Computed values

According to PBEsol on r2SCAN+rVV10 geometries, a freestanding (100)-oriented antipolar Pbca ZrO$_2$ thin film with a thickness of 6 cation layers (orientation given for a 10.1 × 5.3 × 5.1 Å bulk cell, each surface carrying 1 adsorbed NH$_3$ per 27 Å²) (remark: not checked against measurements; sensitive to the arrangement of H) has an absolute difference in E$_{vac}$ between the top and bottom surfaces of 0.01 eV.

According to HSE06 on r2SCAN+rVV10 geometries, a freestanding (100)-oriented antipolar Pbca HfO$_2$ thin film with a thickness of 6 cation layers (orientation given for a 10.0 × 5.2 × 5.0 Å bulk cell, each surface carrying 1 adsorbed NH$_3$ per 26 Å²) (remark: not checked against measurements; sensitive to the arrangement of H) has an absolute difference in E$_{vac}$ between the top and bottom surfaces of 0.01 eV and a change in ionization potential relative to the bare film (from the bulk VBM, averaged over both surfaces) of -2.18 eV.